## hexagonal LaSH in P-6m2, under 12 GPa
WC results
calculated smallest direct gap: 2.128 eV

## SbCl5 in P21/c
LDA results
remark: without LO-TO splitting
top optical phonon: 367 cm-1

## orthorhombic V2MoSn in Ama2, under biaxial strain of +1.5% in the (010) plane, other dimensions fixed
r2SCAN results
mean distance to the nearest neighbour: 2.568 Å
shortest distance from Sn to its first shell of neighbours: 2.777 Å
longest distance from Sn to its first shell of neighbours: 2.862 Å

## orthorhombic N3Cl in Cmc21
DD-r²SCANH results
calculated band gap: 6.02 eV

## monoclinic HfZrTi2Si8 in Pm, under biaxial strain of +1.6% in the (100) plane
PBEsol results
volume: 15.4 Å³/atom

## tetragonal Ag2ZnGeTe4 in I-42m
HSE06 results
remark: doubtful
calculated smallest direct gap: 0.315 eV

## orthorhombic HfZr5GaSb2 in Amm2, under biaxial strain of -3% in the (001) plane, other dimensions fixed
PBEsol results
density of states within about 0.2 eV of the Fermi level: 0.318 states/eV per atom
energy relative to the unstrained cell: 36.03 meV/atom
mean in-plane stress, positive in tension: -9.722 GPa

## tetragonal LuInSn2 in P4/nmm
HSE06 results
density of states within about 0.2 eV of the Fermi level: 0.373 states/eV per atom